Simulation summary

## amorphous InGaZnO4 of low density (5.24 g/cm³), In atom (with a share of the trapped electrons; neighbours O at 2.16, 2.21, 2.29 and 2.62 Å; nearest metal Zn at 3.09 Å; 3.19 Å from the defect) at an O vacancy holding one H (charge -1; as H on metal; the missing O was bonded to 1 In, 1 Ga and 1 Zn; nearest metals Ga at 1.7 Å, Zn at 1.9 Å, Zn at 2.9 Å, In at 3.2 Å and In at 3.6 Å)
HSE06 ΔSCF on r2SCAN geometries results
remark: not checked against measurements; a learned potential made the glass; it may ionize in a larger cell; metals trap two of the electrons, and in HSE06 such forms are almost never as stable as charge +1; without the cell's charged background, about 0.2 eV higher per unit of positive charge
In 3d core-level shift (CLS) from the mean In binding energy in the pristine film: -1.45 eV

## the gas-phase ligand exchange IrCl3 + Si2H6 → IrHCl2 + SiH3SiH2Cl
ωB97X-D3(BJ) results
Δ_rS(298 K, 1 bar): 14.6 J/(mol K)
reaction zero-point energy change ΔE_ZPE: 0.3 kJ/mol

## a-InGaZnO (In:Ga:Zn = 1:2:1), Ga atom (neighbours O at 1.94, 1.96, 2.00, 2.03, 2.07 and 2.12 Å; nearest metal Zn at 2.99 Å; 3.47 Å from the defect) at interstitial H (charge 0; as H on metal; nearest metals Zn at 1.7 Å, Zn at 2.6 Å, Ga at 2.9 Å, Ga at 3.2 Å and Zn at 3.3 Å)
HSE06 on r2SCAN geometries results
remark: a learned potential made the glass; the structure isn't a minimum in HSE06; this method's Ga and In couplings were 30 to 70% too small in two measured radicals; the isotropic part lacks core polarization; this form is never the stable one in HSE06
isotropic average Tr(A)/3 of the ⁶⁹Ga hyperfine tensor: -24.6 MHz
⁶⁹Ga principal hyperfine coupling (smallest in magnitude): -22.7 MHz
principal ⁶⁹Ga hyperfine coupling constant of intermediate magnitude: -25.3 MHz
⁶⁹Ga hyperfine coupling A_zz (largest-magnitude principal value): -25.8 MHz

## 4H-silicon carbide, cobalt at the silicon position (Co_Si), on the hexagonal site of Si, net spin 0 μB at charge +1 and 1 μB at charge 0
DFT-HSE06 results
charge-state transition level (+/0) referenced to the VBM: 0.83 eV
charge-state transition level (+/0) under the CBM: 2.31 eV

## ring-C6 adsorbed on Al-terminated γ-TiAl(110), ring-C6: a ring of bare carbon atoms
optB88-vdW//rev-vdW-DF2 results
remark: the same calculation in rev-vdW-DF2 missed its lab check; the surface itself rearranges
formation energy (reference species: CH₄(g), H₂(g)): 9.56 eV

## hafnium monosilicide (Pnma), (001) face, outer planes as cut: Hf/Si/Si/Hf at depths of 0.0/0.1/1.2/1.3 Å, axes: 6.9 × 3.8 × 5.2 Å
r2SCAN+rVV10//rev-vdW-DF2 results
remark: not checked against measurements
electron work function: 3.89 eV

## OH-terminated m-HfO₂(1̄11) (terminal OH: 2.3 nm⁻², bridging OH: 2.3 nm⁻²), surface O atom (bonded to 2 H and Hf; donating an H bond to O; 0.1 Å above the adsorbate-free surface's top heavy atom) beside intact adsorbed HfBr4, coverage 0.76 per nm²
r2SCAN on r2SCAN+rVV10 geometries results
remark: at best metastable, as a reacted form is lower; a bond of the surface opens
Bader atomic charge q(O) in the electronic ground state: -1.31 e
Bader charge of O with the core hole (hole charge included): -0.89 e

## amorphous In-Ga-Zn oxide (In:Ga:Zn = 10:1:1), O atom (bonded to 4 In; 2.96 Å from the defect) (the higher in shift of 2 such) at an O vacancy (charge 0; the missing O was bonded to 3 In; nearest metals In at 1.7 Å, In at 2.1 Å, In at 2.1 Å, In at 3.1 Å and In at 3.6 Å)
DFT-r2SCAN results
remark: not checked against measurements; a learned potential made the glass; with the core hole its sign may differ
initial-state O 1s core-level binding energy shift relative to the O average in the defect-free film: 0.22 eV
ΔE_B(O 1s, initial state) with respect to the same site in the defect-free cell: 0.00 eV

## clean (0001) facet of Ru, reaction Ta(NMe2)5 → C10H29N5Ta* + H* (by C-H scission; Ta(NMe2)5 = pentakis(dimethylamido)tantalum) at a full inhibitor layer of aniline (bound by aniline → C6H6N* + ½ H2; 1.9 per nm²), 1.57 nm² cell
optB88-vdW//r2SCAN+rVV10 results
remark: not checked against measurements
energy of the transition state with respect to the separated reactants: -0.37 eV
activation barrier relative to the adsorbed state: 0.86 eV
increase in TS energy caused by the inhibitor, relative to the uninhibited surface, each at its best site: 0.94 eV

## wurtzite-structure Al₀.₆₇Sc₀.₃₃N with 16.7% of its cation sites occupied by B, (0001) film at -1% biaxial strain, one quasi-random Al24Sc16B8N48 cell
DFT (LDA) results
remark: not checked against measurements
piezoelectrically stiffened longitudinal sound velocity along the c axis: 8.49 km/s

## clean (110) facet of Mo, reaction MoO2Cl2 → MoO2Cl2* (between the inhibitors) at a full inhibitor layer of butylamine (bound by BuNH2 → C4H10N* + ½ H2; 5.9 per nm²), less one molecule per cell,, 1.54 nm² cell
rev-vdW-DF2//r2SCAN+rVV10 results
remark: not checked against measurements; the adsorbed precursor is ionized, so this holds only at about one per cell; the inhibitors move aside, over an unknown barrier; the top may be a constrained point on the way into the layer
activation barrier relative to the adsorbed state: 1.35 eV

## β-Si₃N₄(0001) functionalized with NH₂ at 6.0/nm² and NH at 6.0/nm², band of the N-C stretch of CH2 bonded to C and N (mixed with the N-C stretch of CH3 bonded to N; rock of CH3 bonded to C; 2 modes per cell) at the reacting site after the step N-H* + Hf(NEtMe)4 → N-Hf(NEtMe)3* + HNEtMe, 1.5 nm² cell
r2SCAN+rVV10 results
remark: the product may have lower forms
average bond length for the stretching mode: 1.453 Å
longitudinal Cartesian force constant between the bonded atoms: 18.4 eV/Å²
proportion of the band due to the named motion: 22 %

## polar o-ZrO₂ with 6.25% of the cations replaced by Co and 3.12% of the O sites left vacant as compensation, stress-free, one quasi-random Zr30Co2O62 cell, uniform polarization reversal with oxygen crossing the cation planes, through Pbcm
r2SCAN+rVV10 results
remark: not checked against measurements
ferroelectric switching barrier: 118.0 meV per formula unit
reaction energy of polarization switching, E_final − E_initial, without dopant rearrangement: 0.1 meV per formula unit
spontaneous polarization P_s (half the switched charge along c): 64.8 μC/cm²

## gas-phase reaction Ir(MeCp)(chd) → Ir(cyclo[CH2CHCHCHCHCH])(MeCp) + H, chd: 1,3-cyclohexadiene
optB88-vdW//PBE0-D3(BJ) results
remark: not checked against measurements
molar enthalpy of reaction at 298 K: 358.5 kJ/mol

## solid Mo(C5H4tBu)2H2, molecular crystal, space group P-1, 2 formula units per primitive cell
r2SCAN+rVV10//rev-vdW-DF2 results
remark: the same calculation in rev-vdW-DF2 missed its lab check on differences between like compounds
sublimation energy excluding zero-point and thermal contributions: 125.6 kJ/mol
approximate solid-to-gas enthalpy change at 298 K (static energy change − 2RT): 120.6 kJ/mol

## wurtzite beryllia (P6₃mc), cobalt interstitial (Coᵢ)
DFT-HSE06 results
remark: a lower state may be missing; the guest may have taken a host atom's site; this method missed its lab check on levels
ZPL of the conduction-band-to-defect transition (initial charge state +2): 6.14 eV
Franck–Condon shift for electron capture at charge +2: 1.64 eV
PL peak position for radiative electron capture by the +2 charge state: 4.50 eV
PL FWHM (300 K, electron capture, initial charge +2): 0.90 eV